DFT results

[HSE06] Pt5Ag7 (Pm), neutral Pt vacancy (site 1 of 5), 36-atom cell, Ag-rich (remark: doubtful: it includes the strain energy of another functional's geometry): formation enthalpy = 1.52 eV
[HSE06] Zr₄TaN₄ (I4/m, No. 87), neutral Ta vacancy defect (Vac(Ta)), 36-atom host supercell, chemical potentials taken from the elemental phases (remark: doubtful: it includes the strain energy of another functional's geometry): formation enthalpy = 2.63 eV
[r2SCAN] KMnF₂Cl₂ (C2/m, No. 12), neutral K vacancy defect (Vac(K)), 24-atom host supercell, chemical potentials taken from the elemental phases (remark: not the ground state): formation enthalpy = 5.31 eV
[r2SCAN] Gd₂Si₂O₇ (gadolinium pyrosilicate) (C2/m, No. 12), neutral O vacancy defect (Vac(O)) (site 3 of 3), 33-atom host supercell, chemical potentials taken from the elemental phases (remark: doubtful: it includes the strain energy of another functional's geometry): formation enthalpy = 6.43 eV
[rMS-RPBEl] In2AlP2As (P3m1), neutral In vacancy (site 1 of 4), 48-atom cell, from the pure elements (remark: doubtful: it includes the strain energy of another functional's geometry): formation enthalpy = 2.89 eV
[r2SCAN] ZrV4W (F-43m), neutral Zr vacancy, 24-atom cell, from the pure elements: formation enthalpy = 5.42 eV
[LDA] Sr₃AlO (Pm3̄m, No. 221), neutral H interstitial (Hᵢ), 40-atom host supercell, chemical potentials taken from the elemental phases (remark: doubtful: it includes the strain energy of another functional's geometry): formation enthalpy = -0.81 eV
[r2SCAN+D4] In₄S₃Se₃ (Cm, No. 8), neutral In vacancy defect (Vac(In)) (site 1 of 4), 30-atom host supercell, chemical potentials taken from the elemental phases (remark: doubtful: it includes the strain energy of another functional's geometry): formation enthalpy = 4.14 eV
[r2SCAN] In₅Al₃As₄Sb₄ (R3m, No. 160), neutral O interstitial (Oᵢ), 48-atom host supercell, chemical potentials taken from the elemental phases: formation enthalpy = -1.04 eV
[r2SCAN] In2B2As3Sb (Cm), neutral In-on-Sb antisite, 48-atom cell, from the pure elements: formation enthalpy = -0.54 eV
[HSE06] CdZn2SeTe2 (C222), neutral Se-on-Te antisite, 24-atom cell, from the pure elements (remark: doubtful: it includes the strain energy of another functional's geometry): formation enthalpy = -0.42 eV
[MS-B86bl] LiYS₂ (I4₁/amd, No. 141), neutral Li interstitial (Liᵢ), 32-atom host supercell, chemical potentials taken from the elemental phases (remark: doubtful: it includes the strain energy of another functional's geometry): formation enthalpy = 0.45 eV
[PET-OMat-S (machine-learned potential)] SrNiGe2 (P2/m), neutral Ni interstitial, 32-atom cell, from the pure elements: formation enthalpy = 1.03 eV
[r2SCAN] Y₂Pd₄Ga₃Ge (P4̄m2, No. 115), neutral Pd-on-Ga antisite defect (Pd(Ga)) (5-fold site), 30-atom host supercell, chemical potentials taken from the elemental phases: formation enthalpy = 1.14 eV
[r2SCAN+SOC] Mg3AuAg2 (P-3m1), neutral Mg vacancy (next to 7 Ag and 1 Au), 36-atom cell, from the pure elements (remark: doubtful: it includes the strain energy of another functional's geometry): formation enthalpy = 1.37 eV
[PBEsol] Na₂AgAsS₄ (I4̄, No. 82), neutral Na-on-Ag antisite defect (Na(Ag)), 32-atom host supercell, chemical potentials taken from the elemental phases: formation enthalpy = -1.81 eV
[r2SCAN+SOC] V2NbTa2C5 (R-3m), neutral Nb-on-V antisite, 40-atom cell, from the pure elements: formation enthalpy = -0.14 eV
[r2SCAN] Mg₂AgInS₄ (Cm, No. 8), neutral Ag interstitial (Agᵢ), 32-atom host supercell, chemical potentials taken from the elemental phases: formation enthalpy = 2.00 eV
[PET-OMat-S+D3(BJ) (machine-learned potential)] Al7P2As5 (Imm2), neutral P-on-As antisite (site 1 of 3), 28-atom cell, from the pure elements: formation enthalpy = -0.34 eV
[r2SCAN] Zr₄AgZn (P4/mmm, No. 123), neutral Zn-on-Ag antisite defect (Zn(Ag)), 24-atom host supercell, chemical potentials taken from the elemental phases: formation enthalpy = -0.14 eV
[r2SCAN] Co3In7 (Im-3m), neutral In vacancy (4-fold site), 40-atom cell, In-rich: formation enthalpy = 1.66 eV
[HSE06] Zr4Mo4CN7 (Pm), neutral Mo vacancy (site 1 of 4), 32-atom cell, from the pure elements (remark: doubtful: it includes the strain energy of another functional's geometry): formation enthalpy = 0.07 eV
[rVV10] Hf2SnS4Se2 (P3m1), neutral S vacancy (site 3 of 4), 36-atom cell, from the pure elements: formation enthalpy = 1.43 eV
[optB88-vdW] InAlAsSb (P3m1, No. 156), neutral As-on-In antisite defect (As(In)), 36-atom host supercell, chemical potentials taken from the elemental phases (remark: doubtful: it includes the strain energy of another functional's geometry): formation enthalpy = 1.42 eV
[LAK] Mg₂SiTe₄ (I4̄2m, No. 121), neutral Si vacancy defect (Vac(Si)), 56-atom host supercell, chemical potentials taken from the elemental phases (remark: doubtful: it includes the strain energy of another functional's geometry): formation enthalpy = 3.00 eV
[HSE06] Co₇Ni₅ (Pmm2, No. 25), neutral Ni vacancy defect (Vac(Ni)) (next to 5 Co and 7 Ni), in the nickel-rich limit, using a cell of 36 atoms (remark: doubtful: it includes the strain energy of another functional's geometry): formation enthalpy = 0.88 eV
[PBEsol] La3Pt2NiZn3 (P-62m), neutral Pt interstitial, 27-atom cell, from the pure elements: formation enthalpy = -0.29 eV
[r2SCAN] PbCd₅S₃Se₃ (Cm, No. 8), neutral Cd vacancy defect (Vac(Cd)) (site 3 of 5), 36-atom host supercell, chemical potentials taken from the elemental phases: formation enthalpy = 3.19 eV
[r2SCAN] Hf₃Ti₂C₂N₃ (Imm2, No. 44), neutral Hf vacancy defect (Vac(Hf)) (site 3 of 3), 50-atom host supercell, chemical potentials taken from the elemental phases: formation enthalpy = 4.10 eV
[rev-vdW-DF2] HfSSe (P3m1, No. 156), neutral S interstitial (Sᵢ), 45-atom host supercell, chemical potentials taken from the elemental phases: formation enthalpy = 1.00 eV
[r2SCAN+rVV10] WPO₄F (C2/c, No. 15), neutral O vacancy defect (Vac(O)) (site 1 of 2), 28-atom host supercell, chemical potentials taken from the elemental phases: formation enthalpy = 3.29 eV
[PBEsol] HfTiV₂Se₈, neutral Se vacancy defect (Va(Se)) (next to 2 Hf and 1 V) in a sheet, 36-atom host supercell, chemical potentials taken from the elemental phases (remark: doubtful): formation enthalpy = 1.85 eV